{"formula": "Ti4C3Sb", "sg": "C2/m", "xc": "DFT-r2SCAN", "average DOS within approximately ±0.4 eV of the Fermi level [states/eV per atom]": 0.549}
{"formula": "Bi2ZnF8 (010)", "sg": "No. 12", "case": "film 7.3 angstroms in thickness", "xc": "WC", "remark": "doubtful: it includes the strain energy of another functional's geometry", "γ_surf [J m-2]": 0.5}
{"formula": "V2MgO4", "sg": "No. 141", "case": "Nb-for-vanadium substitution, 1 out of 8", "xc": "DFT-HSE06", "total magnetic moment per cell [μ_B]": 2, "highest spin moment of any atom [μ_B]": 2.147}
{"formula": "ZnCdMgS3 (10-10)", "sg": "No. 186", "case": "film 6.9 angstroms in thickness", "xc": "DFT-HSE06", "γ_surf [J m-2]": 0.7}